The Pb_Cr defect in potassium chromium disulfide (R3m) (sublattice concentration 1/7) was studied in MGGAC, where its net spin magnetisation per cell equals 17.01 μ_B and its largest local magnetic moment (spin contribution) equals 3.050 μ_B.

The Cu_Ti defect (12-fold site) in Te4 Ti5 (I4/m) (sublattice concentration 1/15) was studied in r2SCAN+rVV10, where its mean density of states in a window of roughly ±0.4 eV centred on EF equals 0.766 states/eV per atom.

Within PBEsol, the (100) face of Co2 Ga2 Y1 (P4/nmm) (d_slab = 8.1 Å) is found to have a net magnetic moment μ of 0.1 μ_B/atom.

Within PBEsol, Ba2 Cl6 Sr1 (Immm) is found to have a formation enthalpy of -2.6 eV per atom.